Computed values

alpha-Al2O3 in R-3c, Ta on Al's site, neutral, 2 unpaired electrons, 1e20 defects/cm³ / r2SCAN + T-matrix and Boltzmann transport (remark: this method missed its lab check; leaves out scattering by the defect's spin or reorientation) / average mass-only phonon-defect scattering rate at 2 THz: 4.0 ns⁻¹ / average mass-only phonon-defect scattering rate at 3 THz: 61 ns⁻¹ / average mass-only phonon-defect scattering rate at 4 THz: 560 ns⁻¹ / average mass-only phonon-defect scattering rate at 6 THz: 88 ns⁻¹ / average mass-only phonon-defect scattering rate at 8 THz: 70 ns⁻¹ / average mass-only phonon-defect scattering rate at 12 THz: 43 ns⁻¹